First-principles data

Within optB88-vdW, a (110) film of IrPtGe4 (about 8 Å thick) is found to have a work function of 4.90 eV.
O-site P (next to 3 Al and 1 Mg) in rhombohedral Mg2GaAl3O8 (R3m, No. 160) (1 in 32) was studied in r²SCAN+rVV10, where its substitution energy equals 9.42 eV.
Within PET-OMAD-S (machine-learned potential), Hf substituting for Y (8-fold site) in Y5Si3 (P63/mcm) (1 in 20) is found to have a substitution energy of 0.31 eV.
Neutral Li at an interstitial site in tetragonal ordered ScP0.5As0.5 (P4/mmm, No. 123) (32-atom cell) was studied in AM05, where its density of states within about 0.4 eV of the Fermi level equals 0.170 states/eV per atom.
a tetragonal Ir2PdGa3(1 0 1) slab (P4/mmm, No. 123) (14.0 Å film) was studied in HSE, where its density of states within about 0.2 eV of the Fermi level equals 0.218 states/eV per atom.
Co3AlSi5 (C2/c) was studied in PET-OMat-S (machine-learned potential), where its bulk modulus equals 140 GPa.
an orthorhombic VNb2TaO8(0 1 0) slab (Imm2, No. 44) (3.4 Å film) was studied in HSE (remark: not the ground state), where its largest spin moment on one atom equals 2.238 μB.
Within r²SCAN, neutral N at an interstitial site in tetragonal NbPt12Zn3 (P4/mmm, No. 123) (32-atom cell) is found to have a largest shift of a host atom of 0.188 Å.
Within DFT-LDA, neutral interstitial Y in tetragonal Y5Au2Sb (I4/mcm, No. 140) (32-atom cell, from the pure elements) (remark: doubtful: it includes the strain energy of another functional's geometry) is found to have a formation energy of 2.02 eV.
Within HSE, a hexagonal Ti6SnSb2(10-10) slab (P-62m, No. 189) (6.2 Å film) is found to have a calculated band gap of 0.00 eV.
Within HSE, neutral O at an interstitial site in rhombohedral Mg5Ta3N8 (R-3m, No. 166) (32-atom cell, from the pure elements) (remark: doubtful: it includes the strain energy of another functional's geometry) is found to have a formation energy of 1.20 eV.
a monoclinic In2B2As3Sb(0 1 0) slab (Cm, No. 8) (7.4 Å film) was studied in optB88-vdW, where its ionization energy equals 4.75 eV.